Calculated properties

DFT-LDA run on anatase modification of TiO2, (101) film coherently strained by +0.5% in plane, C2/m, crystal frame of undistorted anatase (remark: the same calculation in PBEsol on the r2SCAN+rVV10 structure missed its lab check) finished: optical dielectric constant along the a axis = 6.95, ion-clamped dielectric constant along b = 6.85, ε∞ (E ∥ c) = 6.30
DFT-LDA run on rutile cell of 8 TiO2 formula units in which hafnium replaces 1 of the titanium atoms, film of Cm symmetry, (110) orientation, epitaxially clamped to MoO2, axes of the rutile aristotype, a ≤ b convention (remark: the same calculation in PBEsol on the r2SCAN+rVV10 structure missed its lab check; for one orientation of the dopants) finished: optical dielectric constant along the a axis = 6.26, ion-clamped dielectric constant along b = 6.26, ε∞ (E ∥ c) = 7.77
PBEsol on r2SCAN+rVV10 geometries run on Ruddlesden-Popper Sr2TiO4 with 2 K for Sr and 2 Ta for Ti in 4 formula units, lowest arrangement found, stress-free, space group P4mm, the ideal Ruddlesden-Popper cell's axes a ≤ b (remark: this method missed its lab check) finished: optical dielectric constant along the a axis = 4.68, ion-clamped dielectric constant along b = 4.68, ε∞ (E ∥ c) = 4.33
DFT (PBEsol) run on perovskite CaTiO3 with 1 Zr for Ti in 8 formula units, stress-free, space group P1, pseudocubic axes a ≤ b ≤ c (remark: the same calculation in PBEsol on the r2SCAN+rVV10 structure missed its lab check) finished: optical dielectric constant along the a axis = 5.88, ion-clamped dielectric constant along b = 5.89, ε∞ (E ∥ c) = 5.83
DFT-LDA run on rutile TiO2 with 2 Al for Ti and 1 O vacancy in 8 formula units, lowest arrangement found, (101) film strained 50% of the way to the lattice of MoO2, space group P1, the ideal rutile cell's axes (remark: the same calculation in PBEsol on the r2SCAN+rVV10 structure missed its lab check) finished: optical dielectric constant along the a axis = 5.37, ion-clamped dielectric constant along b = 5.50, ε∞ (E ∥ c) = 6.49
PBEsol on r2SCAN+rVV10 geometries run on BaTiO3 perovskite, epitaxial (001) film, in-plane biaxial strain of +3%, orthorhombic Amm2, pseudocubic a ≤ b (remark: this method missed its lab check) finished: optical dielectric constant along the a axis = 5.35, ion-clamped dielectric constant along b = 5.35, ε∞ (E ∥ c) = 5.99
PBEsol on r2SCAN+rVV10 geometries run on anatase TiO2 with 1 Mg for Ti and 2 Ta for Ti in 16 formula units, lowest arrangement found, stress-free, space group P-4m2, the ideal anatase cell's axes a ≤ b (remark: this method missed its lab check) finished: optical dielectric constant along the a axis = 6.39, ion-clamped dielectric constant along b = 6.39, ε∞ (E ∥ c) = 5.79
PBEsol on r2SCAN+rVV10 geometries run on perovskite-phase SrTiO3 with La occupying 3 of the Sr sites and Al occupying 3 of the Ti sites in 8 formula units, SG P1, 1 SQS cell, unstressed, pc axes a ≤ b ≤ c (remark: this method missed its lab check) finished: optical dielectric constant along the a axis = 5.53, ion-clamped dielectric constant along b = 5.60, ε∞ (E ∥ c) = 5.49
DFT (PBEsol) run on Y/F co-substituted rutile TiO2 (1 Ti-site Y and 1 O-site F per 16 f.u.), minimum-energy configuration among those examined, no residual stress, sp. gr. Cm, rutile parent-cell axes (a ≤ b) (remark: the same calculation in PBEsol on the r2SCAN+rVV10 structure missed its lab check; the rutile cell can't hold a distortion that may lower it) finished: optical dielectric constant along the a axis = 6.77, ion-clamped dielectric constant along b = 6.77, ε∞ (E ∥ c) = 7.91
DFT (PBEsol) run on Pb-doped Sr3Ti2O7 (Ruddlesden-Popper phase, 2 Sr replaced per 2 formula units), lowest arrangement found, stress-free, space group P-1, the ideal Ruddlesden-Popper cell's axes a ≤ b (remark: the same calculation in PBEsol on the r2SCAN+rVV10 structure missed its lab check) finished: optical dielectric constant along the a axis = 6.42, ion-clamped dielectric constant along b = 6.22, ε∞ (E ∥ c) = 6.11
DFT-LDA run on La/Cl co-substituted rutile TiO2 (2 Ti-site La and 2 O-site Cl per 8 f.u.), stress-free P1 cell, most stable atomic arrangement found, axes from the ideal rutile unit cell (a ≤ b) (remark: the same calculation in PBEsol on the r2SCAN+rVV10 structure missed its lab check; the rutile cell is probably only metastable; the rutile cell is partly reconstructed) finished: optical dielectric constant along the a axis = 5.31, ion-clamped dielectric constant along b = 5.29, ε∞ (E ∥ c) = 5.76
DFT-LDA run on RP-phase Sr2TiO4, (001) film at -3% biaxial strain, space group Cmce, the ideal Ruddlesden-Popper cell's axes a ≤ b (remark: the same calculation in PBEsol on the r2SCAN+rVV10 structure missed its lab check) finished: optical dielectric constant along the a axis = 5.24, ion-clamped dielectric constant along b = 5.24, ε∞ (E ∥ c) = 4.78
DFT-LDA run on perovskite SrTiO3 supercell of 8 formula units with 2 Ti replaced by Y and 1 O removed, most favorable arrangement found, cell and ions relaxed, space group P1, referred to pseudo-cubic axes a ≤ b ≤ c (remark: the same calculation in PBEsol on the r2SCAN+rVV10 structure missed its lab check) finished: optical dielectric constant along the a axis = 5.12, ion-clamped dielectric constant along b = 4.98, ε∞ (E ∥ c) = 4.81
PBEsol on r2SCAN+rVV10 geometries run on rutile-type TiO2, (100) film strained 25% of the way to the lattice of SnO2, space group Pnn2, the ideal rutile cell's axes (remark: this method missed its lab check) finished: optical dielectric constant along the a axis = 7.41, ion-clamped dielectric constant along b = 7.61, ε∞ (E ∥ c) = 8.69
DFT-LDA run on rutile TiO2 with 2 Al for Ti and 1 O vacancy in 8 formula units, lowest arrangement found, (101) film strained 50% of the way to the lattice of RuO2, space group P1, the ideal rutile cell's axes (remark: the same calculation in PBEsol on the r2SCAN+rVV10 structure missed its lab check) finished: optical dielectric constant along the a axis = 5.68, ion-clamped dielectric constant along b = 5.63, ε∞ (E ∥ c) = 6.56
DFT (PBEsol) run on rutile TiO2 with 1 In for Ti and 1 Sb for Ti in 8 formula units, lowest arrangement found, stress-free, space group Cm, the ideal rutile cell's axes a ≤ b (remark: the same calculation in PBEsol on the r2SCAN+rVV10 structure missed its lab check) finished: optical dielectric constant along the a axis = 6.17, ion-clamped dielectric constant along b = 6.17, ε∞ (E ∥ c) = 7.22
DFT (PBEsol) run on rutile cell of 8 TiO2 formula units in which tin replaces 1 of the titanium atoms, fully strained (101) epi film on IrO2, SG P-1, ideal rutile a, b, c axes (remark: the same calculation in PBEsol on the r2SCAN+rVV10 structure missed its lab check; for one orientation of the dopants) finished: optical dielectric constant along the a axis = 6.99, ion-clamped dielectric constant along b = 6.74, ε∞ (E ∥ c) = 8.04
DFT (PBEsol) run on Sb/N co-substituted rutile TiO2 (1 Ti-site Sb and 1 O-site N per 8 f.u.), zero-stress geometry, most favorable configuration found, SG Imm2, directions from the ideal rutile cell, a ≤ b (remark: the same calculation in PBEsol on the r2SCAN+rVV10 structure missed its lab check) finished: optical dielectric constant along the a axis = 6.83, ion-clamped dielectric constant along b = 6.83, ε∞ (E ∥ c) = 8.50
PBEsol on r2SCAN+rVV10 geometries run on anatase TiO2 with 6 Zr for Ti in 8 formula units, one quasi-random cell, stress-free, space group P-1, the ideal anatase cell's axes a ≤ b (remark: this method missed its lab check) finished: optical dielectric constant along the a axis = 5.06, ion-clamped dielectric constant along b = 5.09, ε∞ (E ∥ c) = 4.72
r2SCAN+rVV10 run on Zr-doped Sr3Ti2O7 (Ruddlesden-Popper phase, 2 Ti replaced per 2 formula units), lowest arrangement found, stress-free, space group P21/m, the ideal Ruddlesden-Popper cell's axes a ≤ b (remark: not checked against measurements; its symmetry isn't settled; from finite fields, so perhaps 2-3% low) finished: optical dielectric constant along the a axis = 4.42, ion-clamped dielectric constant along b = 4.42, ε∞ (E ∥ c) = 4.36
DFT (PBEsol) run on rutile-type TiO2, P1 film, (101) orientation, epitaxially clamped to MoO2, axes of the rutile aristotype (remark: the same calculation in PBEsol on the r2SCAN+rVV10 structure missed its lab check) finished: optical dielectric constant along the a axis = 6.20, ion-clamped dielectric constant along b = 6.45, ε∞ (E ∥ c) = 8.29
DFT-LDA run on rutile TiO2 with 2 V for Ti and 2 N for O in 8 formula units, lowest arrangement found, stress-free, space group P1, the ideal rutile cell's axes a ≤ b (remark: the same calculation in PBEsol on the r2SCAN+rVV10 structure missed its lab check) finished: optical dielectric constant along the a axis = 8.30, ion-clamped dielectric constant along b = 8.16, ε∞ (E ∥ c) = 9.34
PBEsol on r2SCAN+rVV10 geometries run on rutile TiO2 with 1 Sn for Ti in 8 formula units, (110) film clamped to the lattice of MoO2, space group Cm, the ideal rutile cell's axes a ≤ b (remark: this method missed its lab check) finished: optical dielectric constant along the a axis = 6.07, ion-clamped dielectric constant along b = 6.07, ε∞ (E ∥ c) = 7.51
DFT (PBEsol) run on rutile TiO2 with 1 Ge for Ti in 8 formula units, (110) film at -2% biaxial strain, space group C2/m, the ideal rutile cell's axes a ≤ b (remark: the same calculation in PBEsol on the r2SCAN+rVV10 structure missed its lab check; for one orientation of the dopants) finished: optical dielectric constant along the a axis = 6.45, ion-clamped dielectric constant along b = 6.45, ε∞ (E ∥ c) = 7.77